We ran transition-state theory on rev-vdW-DF2//r2SCAN+rVV10 (no better than guessing on published processes) on the initial uptake of RuO4 after the inhibitor butylphosphonic acid (100 Pa; a layer with a one-molecule gap in each cell wherever it stays) on bare ruthenium(0001) versus amorphous SiO2, OH coverage 4.1 nm⁻² (precursor pressure of 10 Pa) (remark: this method missed its lab check on sticking probabilities; first steps on ideal surfaces, not a film's selectivity; one patch of a glass that a learned potential made; the slab has a lower form; this approach missed its lab check on selectivity; uptake on Ru(0001) is rough) and found that its log10 of the uptake rate ratio of Ru(0001) to SiO2 at 150 °C is 10.7 and its log10 of the uptake rate ratio of Ru(0001) to SiO2 at 250 °C is 9.3.